First-principles data

With r2SCAN+rVV10, we obtain for KSbZn (P6̄m2) a calculated E_gap of 0.9 eV.

Calculations on Ce₂N₂NpSe₂ (C2/m) with DFT-r2SCAN yield a calculated E_g^SOC of 0.00 eV.

With DFT-r2SCAN, we obtain for F₄In₂Zn (I4/mmm) a mean atomic volume of 17 Å^3/atom.

With r2SCAN+rVV10, we obtain for C₈H₁₁N₄NaO₈ (P1̄) an elastic tensor component C11 of 33.0 GPa, an elastic tensor component C12 of 13.7 GPa, an elastic tensor component C13 of 14.2 GPa, an elastic tensor component C22 of 32.3 GPa, an elastic tensor component C23 of 24.4 GPa and an elastic tensor component C33 of 62.2 GPa.

With DFT-r2SCAN, we obtain for Fe₃Ni (I4/mmm) a magnetization of 2.29 T and a spin polarization at the Fermi level of -64 %.

Calculations on Co₂Pd (P3̄m1) with DFT-r2SCAN yield a number of electrons in occupied 3d states per Co atom of 7.7, an occupied Co 3d band centre relative to E_F of -2.71 eV, a number of electrons in occupied 4d states per Pd atom of 9.3 and an occupied Pd 4d band centre relative to E_F of -3.47 eV.

Calculations on FeIr₉Rh₂ (P4/mmm) with DFT-r2SCAN yield an elastic tensor component C11 of 540 GPa, an elastic tensor component C12 of 244 GPa, an elastic tensor component C13 of 234 GPa, an elastic tensor component C33 of 529 GPa, an elastic tensor component C44 of 241 GPa and an elastic tensor component C66 of 245 GPa.

Calculations on InNi₄Pt (F4̄3m) with DFT-r2SCAN yield an ε″ (interband, 0.5 eV) of 94, an ε″ (interband, 0.75 eV) of 51, an ε″ (interband, 1 eV) of 38, an ε″ (interband, 1.25 eV) of 31, an ε″ (interband, 1.5 eV) of 25 and an ε″ (interband, 2 eV) of 20.

With DFT-r2SCAN, we obtain for PrFe4As12 (Im-3) a G-modulus of 95.1 GPa, an E-modulus of 227 GPa, a Poisson's ratio (μ) of 0.19, a calculated density of 7.33 g/cm^3, an incompressibility K of 123 GPa and a universal anisotropy of 0.11.

With r2SCAN+rVV10, we obtain for BaC₂O₄·2H₂O (P2₁/c) a bulk modulus B of 44 GPa.

With r2SCAN+rVV10, we obtain for PbSc₂Te₄ (Cmcm) an average QTAIM charge of Pb of 0.85 e, an average QTAIM charge of Sc of 1.69 e and an average QTAIM charge of Te of -1.06 e.

Calculations on F₅InSr (C2/c) with r2SCAN shifted to the HSE06 gap yield a refractive index n (λ → ∞) of 1.41, an electronic dielectric constant of 1.98, a refractive index at 589 nm of 1.41, a double refraction at long wavelengths of 0.010, a Δn at 589 nm of 0.011 and an Abbe coefficient of 87.

With DFT-r2SCAN, we obtain for Al₇Ru₅Sc₆ (P6₃/mcm) a magnetization of 0.018 T and a spin polarization at the Fermi level of 2 %.

Calculations on NaTlP2O6 (C2/c) with DFT-r2SCAN yield an average QTAIM charge of Na of 0.92 e, an average QTAIM charge of Tl of 0.85 e, an average QTAIM charge of P of 3.83 e and an average QTAIM charge of O of -1.57 e.

With r2SCAN+rVV10, we obtain for AtFRa (P4/nmm) a nearest-neighbour Ra–F distance of 2.77 Å and a nearest-neighbour At–F distance of 3.74 Å.

With r2SCAN+U, we obtain for Cl₁₈Nb₆Tl₂V (R3̄) an electron DOS effective mass of 16 mₑ, an effective density of states in the conduction band at 300 K of 1.6e+21 cm^-3, an energy offset of the next same-spin conduction band of 0.00 eV, an energy separation to the opposite-spin conduction band minimum of 0.00 eV, a hole effective mass m_h* of 1.1 mₑ and a valence band DOS mass of 1.0 mₑ.